amorphous organosilicate dielectric (SiCOH) containing one -CH3 group per silicon atom (simulated as Si$_{22}$C$_{22}$O$_{33}$H$_{66}$), one triplet O2 molecule, energetically preferred site in one glass model, centered 2.47 Å from the nearest atom of the unperturbed network, closest approach O–H at 2.75 Å, guest at rest | r2SCAN+rVV10 (remark: the glass is a bond-switching model; the search can miss sites where the gas takes an electron or reacts) | q$_{Bader}$(molecule): -0.02 e | fraction of the free-molecule spin retained on the molecule: 0.99 | molecular bond length: 1.225 Å | max. glass-atom displacement: 1.71 Å | glass strain energy: 0.02 eV
low-density amorphous form of SiO$_2$, one N2 molecule, guest at the saddle point in one glass model's migration bottleneck, inside a ring with 8 Si and 8 O members, centred 2.76 Å from the nearest atom before gas insertion, tightest contact N to O 2.84 Å | r2SCAN+rVV10 (remark: the glass is a bond-switching model; one of the path's saddles is unconfirmed, so the barrier may be too low; the top is approximate, as no saddle converged) | q$_{Bader}$(molecule): -0.01 e | molecular bond length: 1.112 Å | max. glass-atom displacement: 0.12 Å | glass strain energy: 0.03 eV
hydrogenated amorphous carbon with 36 atomic percent hydrogen (simulated as C$_{96}$H$_{54}$), one CH4 molecule, TS structure, migration bottleneck in one model cell, d(center–nearest atom) = 1.65 Å in the pristine glass, shortest contact r(H···H) = 1.74 Å | r2SCAN+rVV10 (remark: the glass is a bond-switching model) | q$_{Bader}$(molecule): -0.02 e | internuclear distance of the longest bond in the molecule: 1.087 Å | max. glass-atom displacement: 0.41 Å | glass strain energy: 0.63 eV
amorphous SiO2 with one OH group to six Si (modelled as Si36O75H6), one CO2 molecule, at one cell's bottleneck, in a ring of 10 Si and 10 O atoms, centred 1.91 Å from the nearest atom of the undisturbed glass, closest contact O to H 2.18 Å, at the transition state | r2SCAN+rVV10 (remark: the glass is a bond-switching model) | q$_{Bader}$(molecule): -0.06 e | internuclear distance of the longest bond in the molecule: 1.169 Å | max. glass-atom displacement: 0.85 Å | glass strain energy: 0.56 eV
methyl-terminated OSG (SiCOH) with Me/Si ≈ 0.67 (Si$_{27}$C$_{18}$O$_{45}$H$_{54}$ cell), one NH3 molecule, site of lowest insertion energy in one supercell, nearest atom of the unperturbed glass 1.19 Å from its center, tightest contact H–H 2.44 Å, thermal motion neglected | r2SCAN+rVV10 (remark: the glass is a bond-switching model) | q$_{Bader}$(molecule): 0.00 e | internuclear distance of the longest bond in the molecule: 1.021 Å | max. glass-atom displacement: 2.12 Å | glass strain energy: 0.06 eV | residual network strain energy once the penetrant is removed: 0.04 eV
amorphous SiCN:H dielectric whose H atomic fraction is 39% (represented by Si$_{36}$N$_{22}$C$_{28}$H$_{54}$), one triplet O2 molecule, transition state at a single cell's bottleneck: centre to nearest atom of the empty glass 1.9 Å, shortest guest–glass separation O···H 2.30 Å | r2SCAN+rVV10 (remark: the glass is a bond-switching model; the search can miss sites where the gas takes an electron or reacts) | q$_{Bader}$(molecule): -0.04 e | fraction of the free-molecule spin retained on the molecule: 0.98 | molecular bond length: 1.225 Å | max. glass-atom displacement: 0.86 Å | glass strain energy: 0.12 eV
SiOCN (amorphous, 11 at% H, model formula Si$_{40}$O$_{40}$N$_{18}$C$_{10}$H$_{14}$), one HCl molecule, at one cell's bottleneck, in a ring of 9 Si, 2 C, 4 N and 3 O atoms, centred 1.8 Å from the nearest atom of the undisturbed glass, closest contact H to H 1.91 Å, at the transition state | r2SCAN+rVV10 (remark: the glass is a bond-switching model; for the intact gas, which may also react with the glass) | q$_{Bader}$(molecule): 0.02 e | molecular bond length: 1.286 Å | max. glass-atom displacement: 1.46 Å | glass strain energy: 0.72 eV
phosphosilicate glass with one P to eight Si (modelled as Si32P4O74), one CH4 molecule, at one cell's lowest site, centred 3.27 Å from the nearest atom of the undisturbed glass, closest contact H to O 2.67 Å, at rest | r2SCAN+rVV10 (remark: the glass is a bond-switching model) | q$_{Bader}$(molecule): 0.00 e | internuclear distance of the longest bond in the molecule: 1.092 Å | max. glass-atom displacement: 0.05 Å | glass strain energy: 0.01 eV
organosilicate glass (SiCOH) with CH2 as a quarter of its bridges (modelled as Si32C16O48H32), one N2 molecule, at one cell's lowest site, centred 2.7 Å from the nearest atom of the undisturbed glass, closest contact N to H 2.58 Å, at rest | r2SCAN+rVV10 (remark: the glass is a bond-switching model) | q$_{Bader}$(molecule): -0.02 e | molecular bond length: 1.112 Å | max. glass-atom displacement: 0.15 Å | glass strain energy: 0.00 eV
non-crystalline SiC hydrogenated to 42 at.% H (cell formula Si$_{40}$C$_{44}$H$_{60}$), one H2 molecule, at one cell's bottleneck, in a ring of 11 Si and 11 C atoms, centred 1.59 Å from the nearest atom of the undisturbed glass, closest contact H to H 1.66 Å, at the transition state | r2SCAN+rVV10 (remark: the glass is a bond-switching model) | q$_{Bader}$(molecule): -0.03 e | molecular bond length: 0.740 Å | max. glass-atom displacement: 0.45 Å | glass strain energy: 0.24 eV
a-TiO$_2$, one H2 molecule, guest at the saddle point in one glass model's migration bottleneck, inside a ring with 5 Ti and 5 O members, centred 1.64 Å from the nearest atom before gas insertion, tightest contact H to O 1.85 Å | r2SCAN+rVV10 (remark: a learned potential made the glass; for the intact gas, which may also react with the glass; a lower path may be missing) | q$_{Bader}$(molecule): 0.00 e | molecular bond length: 0.749 Å | max. glass-atom displacement: 0.53 Å | glass strain energy: 0.58 eV
SiCO glass without hydrogen (carbon content 9 at.%, represented by Si$_{42}$C$_{10}$O$_{64}$), one HF molecule, energetically preferred site in one glass model, centered 2.59 Å from the nearest atom of the unperturbed network, closest approach H–O at 1.68 Å, guest at rest | r2SCAN+rVV10 (remark: the glass is a bond-switching model; for the intact gas, which may also react with the glass) | q$_{Bader}$(molecule): -0.04 e | molecular bond length: 0.954 Å | max. glass-atom displacement: 0.06 Å | glass strain energy: 0.06 eV
SiBCN (amorphous, 8 at% H, model formula Si$_{28}$B$_{24}$N$_{54}$C$_8$H$_{10}$), one CO2 molecule, at one cell's bottleneck, in a ring of 5 Si, 4 B, 1 C and 8 N atoms, centred 1.32 Å from the nearest atom of the undisturbed glass, closest contact O to H 2.04 Å, at the transition state | r2SCAN+rVV10 (remark: the glass is a bond-switching model; for the intact gas, which may also react with the glass) | q$_{Bader}$(molecule): -0.07 e | internuclear distance of the longest bond in the molecule: 1.175 Å | max. glass-atom displacement: 1.24 Å | glass strain energy: 0.56 eV
BPSG with an atomic ratio B:P:Si = 3:2:14 (modeled as Si$_{28}$B$_6$P$_4$O$_{75}$), one triplet O2 molecule, site of lowest insertion energy in one supercell, nearest atom of the unperturbed glass 2.84 Å from its center, tightest contact O–O 2.87 Å, thermal motion neglected | r2SCAN+rVV10 (remark: the glass is a bond-switching model; the search can miss sites where the gas takes an electron or reacts) | q$_{Bader}$(molecule): -0.02 e | fraction of the free-molecule spin retained on the molecule: 0.99 | molecular bond length: 1.224 Å | max. glass-atom displacement: 1.07 Å | glass strain energy: 0.04 eV | residual network strain energy once the penetrant is removed: 0.04 eV
a-AlN, one H2 molecule, energetically preferred site in one glass model, centered 2.04 Å from the nearest atom of the unperturbed network, closest approach H–N at 2.19 Å, guest at rest | r2SCAN+rVV10 (remark: a learned potential made the glass; bonds of the glass change; for the intact gas, which may also react with the glass) | q$_{Bader}$(molecule): -0.07 e | molecular bond length: 0.758 Å | max. glass-atom displacement: 0.56 Å | glass strain energy: 0.08 eV
a-SiN:H with 20 at.% H (Si$_{44}$N$_{62}$H$_{26}$ model), one HF molecule, energetically preferred site in one glass model, centered 2.15 Å from the nearest atom of the unperturbed network, closest approach H–N at 1.58 Å, guest at rest | r2SCAN+rVV10 (remark: the glass is a bond-switching model; for the intact gas, which may also react with the glass) | q$_{Bader}$(molecule): -0.10 e | molecular bond length: 1.004 Å | max. glass-atom displacement: 0.13 Å | glass strain energy: 0.10 eV
fluorinated silica glass (SiOF) at 7 at.% F (simulated as Si$_{36}$F$_8$O$_{68}$), one NO molecule, energetically preferred site in one glass model, centered 3 Å from the nearest atom of the unperturbed network, closest approach N–O at 3.03 Å, guest at rest | r2SCAN+rVV10 (remark: the glass is a bond-switching model; the search can miss sites where the gas takes an electron or reacts) | q$_{Bader}$(molecule): 0.00 e | fraction of the free-molecule spin retained on the molecule: 0.97 | molecular bond length: 1.164 Å | max. glass-atom displacement: 0.20 Å | glass strain energy: 0.00 eV
amorphous SiCN:H dielectric whose H atomic fraction is 21% (represented by Si$_{46}$N$_{32}$C$_{26}$H$_{28}$), one CO2 molecule, energetically preferred site in one glass model, centered 2.24 Å from the nearest atom of the unperturbed network, closest approach O–H at 2.27 Å, guest at rest | r2SCAN+rVV10 (remark: the glass is a bond-switching model; bonds of the glass change; for the intact gas, which may also react with the glass; counted from a lower form of the glass) | q$_{Bader}$(molecule): -0.04 e | internuclear distance of the longest bond in the molecule: 1.171 Å | max. glass-atom displacement: 0.58 Å | glass strain energy: 0.05 eV
borosilicate glass with an atomic ratio B:Si = 4:15 (modeled as Si$_{30}$B$_8$O$_{72}$), one H2 molecule, diffusion-path bottleneck for a single cell, surrounding ring of 7 Si, 3 B and 10 O, nearest atom of the undisturbed glass 2.49 Å from the centre, closest gas–glass pair H–O at 2.40 Å, evaluated at the transition state | r2SCAN+rVV10 (remark: the glass is a bond-switching model; one of the path's saddles is unconfirmed, so the barrier may be too low) | q$_{Bader}$(molecule): 0.01 e | molecular bond length: 0.742 Å | max. glass-atom displacement: 0.17 Å | glass strain energy: 0.04 eV